First-principles data

HSE06@PBE gives HfZrSn2O8 (P21) (2 + 2 superlattice) a theoretical band-gap energy of 4.42 eV.

PBEsol predicts that ordered Mg0.5Cd0.5O (P4/mmm) has a theoretical band-gap energy of 0.31 eV.